Simulation summary

the aqueous cleavage of the Si-N bond of Si(OH)3-NHSiH3 (a cluster model of silicon nitride) by HF2⁻, 2 further explicit waters, etchant at 1 mol/L, associative path | DLPNO-CCSD(T)/CBS//B3LYP-D4 plus ωB97M-V/SMD solvation (remark: this method missed its lab check) | ΔG of the product complex vs. separated reactants (25 °C) -26.1 kJ/mol
the aqueous cleavage of the Si-Ge bond of SiH2(GeH3)-GeH3 (a cluster model of SiGe) by F⁻, 2 further explicit waters, etchant at 1 mol/L, associative path | PBE0-D3(BJ)/SMD//B3LYP-D4 (remark: this method missed its lab check) | ΔG of the product complex vs. separated reactants (25 °C) -6.3 kJ/mol
Ge-Ge bond cleavage in GeH₂(GeH₃)-GeH₃ (a cluster model of germanium) by OH⁻ in aqueous solution, no further explicit waters, etchant at 1 mol/L, associative path | DLPNO-CCSD(T)/CBS//B3LYP-D4 plus ωB97M-V/SMD solvation (remark: this method missed its lab check; with so few waters the separated reactants lie too high, so the etchant seems too reactive) | ΔG of the product complex vs. separated reactants (25 °C) 28.8 kJ/mol
cleavage of the Hf–O bond by aqueous HF₂⁻ in the Hf(OH)₃-OHf(OH)₃ cluster model of HfO₂, extra explicit waters: 4, etchant: 1 M, path: new group binds to the metal first | PBE0-D3(BJ)/SMD//B3LYP-D4 (remark: this method missed its lab check; includes the metal's uptake of water; the metal may hold too few waters; forms with a further bridge, which can be much lower, were left out) | ΔG of the product complex vs. separated reactants (25 °C) -138.7 kJ/mol